DFT results

At the EAM (force field) level, the Cu-Al compound Cu₄Al (space group P2₁3) (+3% biaxial strain in the (001) plane, other dimensions held) shows an E(ε) − E(0) of 21.01 meV/atom and an average in-plane stress (σxx + σyy)/2 (tensile > 0) of 8.410 GPa. At the HSE06 level, the francium rubidium tantalum telluride FrRb₂TaTe₄ (space group I-42m) (I-42m order) shows a calculated band-gap energy of 2.09 eV. At the rev-vdW-DF2 level, GeClI (space group Pnma) shows a ΔHf of -0.78 eV atom⁻¹. According to AM05, the magnesium carbide MgC₂ (space group P4₂/mnm) (-0.75% biaxial strain in the (110) plane) has a calculated band-gap energy of 2.40 eV. According to SevenNet-l3i5 (machine-learned potential), LaPtSbO₆ (space group P312) (-1.6% biaxial strain in the (10-10) plane) has an E(ε) − E(0) of 3.740 meV/atom and an average in-plane stress (σxx + σyy)/2 (tensile > 0) of -2.601 GPa. According to rSCAN, Ta3Mo4 (space group I4/mmm) has a N(E) within ~0.2 eV of EF of 0.506 states/eV per atom. According to r2SCAN, the Fe-Pt-Co compound Fe₃Pt₂Co₃ (space group P-4m2) has a ΔHf of -0.18 eV atom⁻¹. According to rev-vdW-DF2, Ag₂TeBr₆ (space group R-3) has a volume of 29.1 Å^3/atom. At the LDA level, CuAgC₈As₆ (space group Cm) (remark: doubtful: it includes the strain energy of another functional's geometry) shows a ΔHf of 0.83 eV atom⁻¹. According to PET-OMat-S (machine-learned potential), Ba₃SrGe₂O₆ (space group P-3m1) (+2% biaxial strain in the (10-10) plane) has a volume of 19.8 Å^3/atom. At the r2SCAN level, La2Zr2O7 (space group P21) shows a calculated minimum direct band gap of 4.543 eV. At the r2SCAN level, the potassium iridium selenide KIrSe₂ (space group P-3m1) (on the lattice of KIrS2) shows a B0 of 115 GPa.